Formula & Functional & Remark & Result \\
\hline
Na$_{0.5}$K$_{0.5}$TaO$_{3}$/LaY$_{0.25}$Al$_{0.75}$O$_{3}$, strained to SrTiO$_{3}$ (001) & a dielectric-dependent hybrid with spin–orbit coupling & - & valence band offset of Na0.5K0.5TaO3 with respect to LaY0.25Al0.75O3 -0.164 eV; theoretical energy gap of Na0.5K0.5TaO3 4.01 eV; theoretical energy gap of LaY0.25Al0.75O3 6.40 eV \\
barium stannate/potassium niobate, strained to SrZrO$_{3}$ (001) & a dielectric-dependent hybrid with spin–orbit coupling & - & valence band offset of BaSnO$_{3}$ with respect to KNbO$_{3}$ -0.642 eV; theoretical energy gap of BaSnO$_{3}$ 3.14 eV; theoretical energy gap of KNbO$_{3}$ 2.67 eV \\
calcium hafnate/calcium stannate, strained to GdScO$_{3}$ (001) & a dielectric-dependent hybrid with spin–orbit coupling & - & valence band offset of CaHfO$_{3}$ with respect to CaSnO$_{3}$ 0.374 eV; theoretical energy gap of CaHfO$_{3}$ 6.71 eV; theoretical energy gap of CaSnO$_{3}$ 4.95 eV \\
Ga$_{0.9375}$Al$_{0.0625}$N/Ga$_{0.875}$In$_{0.125}$N, strained to GaN (0001) & HSE06 with spin–orbit coupling & this method failed a lab check: barrier for holes & valence band offset of Ga0.9375Al0.0625N with respect to Ga0.875In0.125N -0.192 eV \\
KTaO3/BaTiO3 on SrZr0.75Hf0.25O3(001) & a dielectric-dependent hybrid with spin–orbit coupling & - & valence band offset of KTaO$_{3}$ with respect to BaTiO$_{3}$ -0.240 eV; theoretical energy gap of KTaO$_{3}$ 3.54 eV; theoretical energy gap of BaTiO$_{3}$ 3.02 eV \\
bismuth scandate/Ca$_{0.5}$Sr$_{0.5}$TiO$_{3}$, strained to AgNbO$_{3}$ (001) & a dielectric-dependent hybrid with spin–orbit coupling & - & valence band offset of BiScO3 with respect to Ca0.5Sr0.5TiO3 0.763 eV; theoretical energy gap of BiScO$_{3}$ 3.61 eV; theoretical energy gap of Ca0.5Sr0.5TiO3 3.63 eV \\
β-Al0.75In0.5Ga0.75O3/β-Ga2O3 on β-Al0.75In0.5Ga0.75O3(001) & a dielectric-dependent hybrid with spin–orbit coupling & this method failed a lab check: barrier for holes & valence band offset of β-Al$_{0.75}$In$_{0.5}$Ga$_{0.75}$O$_{3}$ with respect to β-Ga$_{2}$O$_{3}$ 0.00516 eV \\
In0.25Ga0.75As0.1875Sb0.8125/In0.375Al0.25Ga0.375As0.25Sb0.75 on GaSb(001) & HSE06 with spin–orbit coupling & - & valence band offset of In$_{0.25}$Ga$_{0.75}$As$_{0.1875}$Sb$_{0.8125}$ with respect to In$_{0.375}$Al$_{0.25}$Ga$_{0.375}$As$_{0.25}$Sb$_{0.75}$ 0.118 eV; theoretical energy gap of In$_{0.25}$Ga$_{0.75}$As$_{0.1875}$Sb$_{0.8125}$ 0.335 eV \\